First-principles data

LAK on r²SCAN geometries gives an H atom (of a hydroxyl; nearest O at 0.981 and 1.98 Å; its O has In at 2.26 Å (which has 6 O), In at 2.28 Å (7 O), In at 2.39 Å (6 O), In at 2.54 Å (6 O)) at interstitial H (charge +1; as a hydroxyl; nearest metals In at 2.6 Å, In at 2.7 Å, In at 2.7 Å, Ga at 2.8 Å and In at 3.0 Å) in amorphous In-Ga-Zn oxide (In:Ga:Zn = 3:2:1) (remark: such values missed their lab check, which had only other elements; a learned potential made the glass) a nuclear quadrupole coupling constant C_Q of ²H of 0.250 MHz and a ηQ of 0.06.

DFT (r2SCAN) gives an H atom (neighbours Ga at 1.86 Å (which has 4 O), In at 1.89 Å (6 O); nearest O at 2.55 and 2.62 Å) at an O vacancy holding one H (charge -1; as H on metal; the missing O was bonded to 2 In and 1 Ga; nearest metals Ga at 1.9 Å, In at 2.1 Å, In at 2.3 Å, In at 3.2 Å and Ga at 3.3 Å) in a-In-Ga-O (cation ratio In:Ga = 2:1) (remark: such values missed their lab check, which had only other elements; a learned potential made the glass; metals trap two of the electrons, and in HSE06 such forms are almost never as stable as charge +1) a nuclear quadrupole coupling constant C_Q of ²H of 0.058 MHz and a ηQ of 0.21.